Simulation summary

umangite (Cu3Se2) by PBE => density of states within about 0.2 eV of the Fermi level 0.854 states/eV per atom
delta3-molybdenum mononitride by PBEsol => lattice constant a 5.680 Å, lattice constant c 5.632 Å, density 9.282 g/cm³, mean distance to the nearest neighbour 2.134 Å, shortest distance from Mo to another atom 2.121 Å [experimental value: a = 5.725, c = 5.608 Å (hexagonal, superstructure cell with doubled axes); MoN (hexagonal): density 9.2 g/cm³ (298 K)]
Co4InGe (P-6m2) by r²SCAN => density of states within about 0.2 eV of the Fermi level 0.981 states/eV per atom, spin polarisation near the Fermi level -72.19 %, largest spin moment on one atom 1.906 μB
Cd1 Mg1 O4 Pb2 (#107) by r2SCAN+rVV10 => lattice constant a 5.760 Å, lattice constant c 25.34 Å, density 7.288 g/cm³, mean distance to the nearest neighbour 2.175 Å, shortest distance from Pb to its first shell of neighbours 2.332 Å, longest distance from Pb to its first shell of neighbours 2.347 Å
Ni4N (P-43m) by PBE => density of states within about 0.2 eV of the Fermi level 0.931 states/eV per atom
Br1 Cs2 I1 (#166) by r²SCAN (remark: without LO-TO splitting) => top optical phonon 72 cm⁻¹
Ba2 O6 Pb1 Ti1 (#38), -4.5% strain along [100], no Poisson relaxation by HSE06 => calculated smallest direct gap 3.284 eV
Ga5 In1 N6 (#156), under biaxial strain of -0.5% in the (0001) plane by r²SCAN => lattice constant a 3.221 Å, lattice constant c 15.95 Å, density 6.341 g/cm³, mean distance to the nearest neighbour 1.955 Å, shortest distance from N to its first shell of neighbours 1.921 Å, longest distance from N to its first shell of neighbours 2.175 Å